Simulation summary

- a-InGaZnO$_4$ (cooling rate 3 K/ps), Ga atom (bonded to 4 O at 1.82 to 1.89 Å), pristine structure from quench run 8: LAK on r2SCAN geometries (remark: such values missed their lab check; a learned potential made the glass) ⁷¹Ga quadrupolar coupling constant C_Q 18.1 MHz